First-principles data

Q: What does PBEsol ΔSCF on r2SCAN+rVV10 geometries give for a Mg atom (in C5H5MgO3; bonded to C, and to 4 O of the surface) of the adsorbed product of the step O-Mg(C5H5)* + O3 → O-Mg(C5H5O3)* (earlier: MgCp2 binds at O-H and loses Cp as CpH) on low-cristobalite SiO₂ (101) facet terminated by single silanols at 4.9/nm² (coverage 0.61 per nm²) (remark: its lab check passed, but had no case like this; its calibration, in a metal, may not carry over; the product may have lower forms)?
A: The core-level Mg 2p3/2 binding energy (from the vacuum level of the adsorbate-free surface, calibrated to one measured line) is 55.72 eV.

Q: What does PBEsol ΔSCF on r2SCAN+rVV10 geometries give for a surface Mg atom (bonded to 5 O, and to Cl of the adsorbate; 0.1 Å above the adsorbate-free surface's top heavy atom; one of 4 alike) beside intact adsorbed TaCl5 on clean MgO(100) (coverage 0.71 per nm²) (remark: its lab check passed, but had no case like this; its calibration, in a metal, may not carry over; a bond of the surface opens)?
A: The core-level Mg 2p3/2 binding energy (from the vacuum level of the adsorbate-free surface, calibrated to one measured line) is 53.81 eV.

Task: estimate the r2SCAN ΔSCF on r2SCAN+rVV10 geometries result for a Mg atom (in C5H5Mg; bonded to 5 C, and to 2 O of the surface) of the adsorbed product of the step O-H* + MgCp2 → O-Mg(C5H5)* + CpH on hydroxylated bixbyite In₂O₃(111) substrate with 3.4 × 10¹⁴ bridging OH groups/cm² (coverage 0.56 per nm²) (remark: its lab check passed, but had no case like this; its calibration, in a metal, may not carry over; the product may have lower forms).
Answer: core-level Mg 2p3/2 binding energy (from the vacuum level of the adsorbate-free surface, calibrated to one measured line) 54.61 eV